| crystal | symmetry | case | theory | result |
|---|---|---|---|---|
| half-Heusler ThRhSb | - | - | DFT-r2SCAN | reciprocal of the direction-averaged inverse hole effective mass 0.244 m_0; Voigt–Reuss–Hill shear modulus 47.09 GPa; VRH Young's modulus 124.9 GPa; elastic modulus C11 208.6 GPa; elastic modulus C12 75.34 GPa |
| tetragonal ZrS | P4/nmm | +2% uniaxial strain along [100], other dimensions held | LAK | DOS within ~0.2 eV of EF 0.644 states/eV per atom; average Fermi velocity 4.722 10⁵ m/s |
| hexagonal Mg7Pb | P-6m2 | - | OFR2 | formation enthalpy 0.0 eV atom⁻¹ |
| Fe2PtNi3 | P4/mmm | - | DFT-PBEsol | volume per atom 12 A^3/atom |